Simulation summary

O-deficient orthorhombic Pca2_1 ZrO2 with uncompensated vacancies on 3.12% of the O sites, lattice-matched to the (111) plane of the polar phase at 0% biaxial strain, in its own lowest-energy orientation, Zr32O62 supercell; DFT-PBEsol (remark: not checked against measurements); relative energy (polar Pca2_1 film = 0): 0.0 meV per formula unit
polar orthorhombic (Pca21) HfO2 with Ba on 6.25% of the cation sites and compensating vacancies on 3.12% of the O sites, clamped to the polar phase's (111) plane at 0% biaxial strain, in its own lowest orientation, one quasi-random Hf30Ba2O62 cell; HSE06 on r2SCAN+rVV10 geometries (remark: not checked against measurements); relative energy (polar Pca2_1 film = 0): 0.0 meV per formula unit
Pca2₁ HfO2 with La on 6.25% and Ta on 6.25% of the cation sites, epitaxially strained to the (001) plane of the polar phase at +2% biaxial strain, in its own lowest-energy orientation, single Hf28La2Ta2O64 SQS; DFT (LDA) (remark: not checked against measurements); relative energy (polar Pca2_1 film = 0): -10.1 meV per formula unit
P21/c HfO2 with 12.5% of the cations replaced by Gd, charge-balanced by O vacancies at 3.12% site concentration, epitaxially strained to the (001) plane of the polar phase at 0% biaxial strain, in its own lowest-energy orientation, single Hf28Gd4O62 SQS; DFT-r2SCAN (remark: not checked against measurements); relative energy (polar Pca2_1 film = 0): -22.4 meV per formula unit
tetragonal polymorph of HfO2 (P42/nmc) with titanium replacing 12.5% of the host cations, epitaxially strained to the (001) plane of the polar phase at 0% biaxial strain, in its own lowest-energy orientation, single Hf28Ti4O64 SQS; DFT-r2SCAN (remark: the same calculation in r2SCAN+rVV10 missed its lab check; the tetragonal cell is distorted, and is tetragonal only on average); relative energy (polar Pca2_1 film = 0): 33.6 meV per formula unit
Er-doped, O-deficient tetragonal Hf0.5Zr0.5O2 (P42/nmc) with Er on 6.25% of cation sites and compensating vacancies on 1.56% of O sites, epitaxially strained to the (111) plane of the polar phase at 0% biaxial strain, in its own lowest-energy orientation, single Hf15Zr15Er2O63 SQS; DFT (LDA) (remark: the same calculation in r2SCAN+rVV10 missed its lab check); relative energy (polar Pca2_1 film = 0): 6.2 meV per formula unit
Sc-doped antipolar orthorhombic Pbca Hf0.5Zr0.5O2 with 12.5% Sc on the cation sites and 3.12% charge-compensating O vacancies on the O sites, epitaxially strained to the (001) plane of the polar phase at +2% biaxial strain, in its own lowest-energy orientation, single Hf14Zr14Sc4O62 SQS; HSE06 on r2SCAN+rVV10 geometries (remark: not checked against measurements); relative energy (polar Pca2_1 film = 0): -9.1 meV per formula unit
monoclinic (P21/c) ZrO2 with Ga on 6.25% of the cation sites and compensating vacancies on 1.56% of the O sites, clamped to the polar phase's (111) plane at +1% biaxial strain, in its own lowest orientation, one quasi-random Zr30Ga2O63 cell; HSE06 on r2SCAN+rVV10 geometries (remark: not checked against measurements); relative energy (polar Pca2_1 film = 0): 37.4 meV per formula unit
monoclinic (P21/c) HfO2 with Sr on 6.25% of the cation sites and compensating vacancies on 3.12% of the O sites, clamped to the polar phase's (001) plane at 0% biaxial strain, in its own lowest orientation, one quasi-random Hf30Sr2O62 cell; DFT-PBEsol (remark: not checked against measurements); relative energy (polar Pca2_1 film = 0): -11.5 meV per formula unit
Er-doped antipolar orthorhombic Pbca ZrO2 with 6.25% Er on the cation sites and 1.56% charge-compensating O vacancies on the O sites, epitaxially strained to the (111) plane of the polar phase at +2% biaxial strain, in its own lowest-energy orientation, single Zr30Er2O63 SQS; DFT-PBEsol (remark: not checked against measurements); relative energy (polar Pca2_1 film = 0): -2.2 meV per formula unit
La-doped antipolar orthorhombic Pbca HfO2 with 12.5% La on the cation sites and 3.12% charge-compensating O vacancies on the O sites, epitaxially strained to the (001) plane of the polar phase at 0% biaxial strain, in its own lowest-energy orientation, single Hf28La4O62 SQS; r2SCAN+rVV10 (remark: not checked against measurements); relative energy (polar Pca2_1 film = 0): -1.5 meV per formula unit
nitrogen-substituted Hf0.5Zr0.5O2 in the antipolar orthorhombic Pbca structure (3.12% of anion sites substituted, compensating vacancies on 1.56% of oxygen sites), epitaxially strained to the (111) plane of the polar phase at +2% biaxial strain, in its own lowest-energy orientation, single Hf16Zr16O61N2 SQS; DFT (LDA) (remark: not checked against measurements); relative energy (polar Pca2_1 film = 0): -6.9 meV per formula unit
tetragonal (P42/nmc) HfO2, clamped to the polar phase's (101) plane at +3% biaxial strain, in its own lowest orientation; HSE06 on r2SCAN+rVV10 geometries (remark: the same calculation in r2SCAN+rVV10 missed its lab check; the tetragonal cell is distorted, and is tetragonal only on average); relative energy (polar Pca2_1 film = 0): 29.6 meV per formula unit
antipolar orthorhombic (Pbca) ZrO2 with Sn on 6.25% of the cation sites, clamped to the polar phase's (111) plane at 0% biaxial strain, in its own lowest orientation, one quasi-random Zr30Sn2O64 cell; HSE06 on r2SCAN+rVV10 geometries (remark: not checked against measurements); relative energy (polar Pca2_1 film = 0): -2.6 meV per formula unit
polar orthorhombic (Pca21) HfO2 with Y on 6.25% of the cation sites and Nb on 6.25% of the cation sites, clamped to the polar phase's (001) plane at +2% biaxial strain, in its own lowest orientation, one quasi-random Hf28Y2Nb2O64 cell; r2SCAN+rVV10 (remark: not checked against measurements); relative energy (polar Pca2_1 film = 0): -12.3 meV per formula unit
polar orthorhombic ZrO2 (space group Pca2₁), ε_xx = ε_yy = +2% referred to the polar phase's (101) plane, this phase's own lowest-energy orientation; DFT-PBEsol (remark: not checked against measurements); relative energy (polar Pca2_1 film = 0): 0.0 meV per formula unit
polar orthorhombic (Pca21) ZrO2 with Ca on 6.25% of the cation sites and compensating vacancies on 3.12% of the O sites, clamped to the polar phase's (001) plane at 0% biaxial strain, in its own lowest orientation, one quasi-random Zr30Ca2O62 cell; r2SCAN+rVV10 (remark: not checked against measurements; the polar phase is strongly distorted; the best-oriented polar phase is strongly distorted); relative energy (polar Pca2_1 film = 0): 0.0 meV per formula unit
P21/c HfO2 with 6.25% of the cations replaced by Gd, charge-balanced by O vacancies at 1.56% site concentration, epitaxially strained to the (111) plane of the polar phase at 0% biaxial strain, in its own lowest-energy orientation, single Hf30Gd2O63 SQS; DFT-r2SCAN (remark: not checked against measurements; the monoclinic phase is strongly distorted); relative energy (polar Pca2_1 film = 0): 22.1 meV per formula unit
Al-doped, O-deficient tetragonal HfO2 (P42/nmc) with Al on 12.5% of cation sites and compensating vacancies on 3.12% of O sites, epitaxially strained to the (001) plane of the polar phase at +2% biaxial strain, in its own lowest-energy orientation, single Hf28Al4O62 SQS; DFT-PBEsol (remark: the same calculation in r2SCAN+rVV10 missed its lab check; a more distorted form of the stress-free polar phase is lower; the tetragonal cell is distorted, and is tetragonal only on average); relative energy (polar Pca2_1 film = 0): -53.2 meV per formula unit
polar orthorhombic (Pca21) ZrO2 with Be on 3.12% of the cation sites and compensating vacancies on 1.56% of the O sites, clamped to the polar phase's (111) plane at -2% biaxial strain, in its own lowest orientation, one quasi-random Zr31BeO63 cell; DFT-r2SCAN (remark: not checked against measurements); relative energy (polar Pca2_1 film = 0): 0.0 meV per formula unit
P21/c ZrO2 with 6.25% of the cations replaced by Sr, charge-balanced by O vacancies at 3.12% site concentration, epitaxially strained to the (001) plane of the polar phase at 0% biaxial strain, in its own lowest-energy orientation, single Zr30Sr2O62 SQS; DFT (LDA) (remark: not checked against measurements); relative energy (polar Pca2_1 film = 0): 3.2 meV per formula unit
monoclinic (P21/c) Hf0.5Zr0.5O2 with Ca on 6.25% of the cation sites and compensating vacancies on 3.12% of the O sites, clamped to the polar phase's (001) plane at 0% biaxial strain, in its own lowest orientation, one quasi-random Hf15Zr15Ca2O62 cell; HSE06 on r2SCAN+rVV10 geometries (remark: not checked against measurements); relative energy (polar Pca2_1 film = 0): -42.0 meV per formula unit
Ga-doped antipolar orthorhombic Pbca Hf0.5Zr0.5O2 with 12.5% Ga on the cation sites and 3.12% charge-compensating O vacancies on the O sites, epitaxially strained to the (001) plane of the polar phase at -2% biaxial strain, in its own lowest-energy orientation, single Hf14Zr14Ga4O62 SQS; DFT (LDA) (remark: not checked against measurements); relative energy (polar Pca2_1 film = 0): -9.9 meV per formula unit
tetragonal polymorph of HfO2 (P42/nmc) with tin replacing 6.25% of the host cations, epitaxially strained to the (111) plane of the polar phase at 0% biaxial strain, in its own lowest-energy orientation, single Hf30Sn2O64 SQS; DFT-PBEsol (remark: the same calculation in r2SCAN+rVV10 missed its lab check); relative energy (polar Pca2_1 film = 0): 66.9 meV per formula unit
Y-doped, O-deficient tetragonal HfO2 (P42/nmc) with Y on 6.25% of cation sites and compensating vacancies on 1.56% of O sites, epitaxially strained to the (111) plane of the polar phase at +3% biaxial strain, in its own lowest-energy orientation, single Hf30Y2O63 SQS; r2SCAN+rVV10 (remark: this method missed its lab check; the tetragonal cell is distorted, and is tetragonal only on average); relative energy (polar Pca2_1 film = 0): -5.2 meV per formula unit
Sr-doped, O-deficient tetragonal Hf0.5Zr0.5O2 (P42/nmc) with Sr on 6.25% of cation sites and compensating vacancies on 3.12% of O sites, epitaxially strained to the (111) plane of the polar phase at 0% biaxial strain, in its own lowest-energy orientation, single Hf15Zr15Sr2O62 SQS; HSE06 on r2SCAN+rVV10 geometries (remark: the same calculation in r2SCAN+rVV10 missed its lab check; the tetragonal cell is distorted, and is tetragonal only on average); relative energy (polar Pca2_1 film = 0): -19.0 meV per formula unit
tetragonal (P42/nmc) ZrO2 with uncompensated vacancies on 1.56% of the O sites, clamped to the polar phase's (001) plane at -2% biaxial strain, in its own lowest orientation, Zr32O63 cell; DFT-PBEsol (remark: the same calculation in r2SCAN+rVV10 missed its lab check); relative energy (polar Pca2_1 film = 0): 11.8 meV per formula unit
La-doped, O-deficient tetragonal HfO2 (P42/nmc) with La on 6.25% of cation sites and compensating vacancies on 1.56% of O sites, epitaxially strained to the (111) plane of the polar phase at -3% biaxial strain, in its own lowest-energy orientation, single Hf30La2O63 SQS; DFT-PBEsol (remark: the same calculation in r2SCAN+rVV10 missed its lab check; the tetragonal cell is distorted, and is tetragonal only on average); relative energy (polar Pca2_1 film = 0): -12.1 meV per formula unit
HfO2 in the antipolar orthorhombic Pbca structure with a non-compensated O vacancy content of 3.12% (per O site), lattice-matched to the (001) plane of the polar phase at -2% biaxial strain, in its own lowest-energy orientation, Hf32O62 supercell; DFT-PBEsol (remark: not checked against measurements); relative energy (polar Pca2_1 film = 0): -43.1 meV per formula unit
Hf0.5Zr0.5O2:Ba (Pca2₁, 3.12% cation-site substitution, 1.56% of O sites vacant for charge balance), epitaxially strained to the (111) plane of the polar phase at 0% biaxial strain, in its own lowest-energy orientation, single Zr16Hf15BaO63 SQS; DFT (LDA) (remark: not checked against measurements); relative energy (polar Pca2_1 film = 0): 0.0 meV per formula unit
polar orthorhombic (Pca21) Hf0.5Zr0.5O2 with La on 6.25% of the cation sites and Ta on 6.25% of the cation sites, clamped to the polar phase's (001) plane at -2% biaxial strain, in its own lowest orientation, one quasi-random Hf14Zr14La2Ta2O64 cell; HSE06 on r2SCAN+rVV10 geometries (remark: not checked against measurements); relative energy (polar Pca2_1 film = 0): -25.7 meV per formula unit
P21/c Hf0.5Zr0.5O2 with 12.5% of the cations replaced by La, charge-balanced by O vacancies at 3.12% site concentration, epitaxially strained to the (001) plane of the polar phase at +2% biaxial strain, in its own lowest-energy orientation, single Hf14Zr14La4O62 SQS; r2SCAN+rVV10 (remark: not checked against measurements; the polar phase is strongly distorted); relative energy (polar Pca2_1 film = 0): -24.9 meV per formula unit